{"compound": "NiW2S6", "space_group": "P-3m1", "method": "r2SCAN+rVV10", "bulk modulus [GPa]": 56}
{"compound": "CaLa3Te4", "space_group": "Pm-3m", "method": "r2SCAN+rVV10", "bulk modulus [GPa]": 56}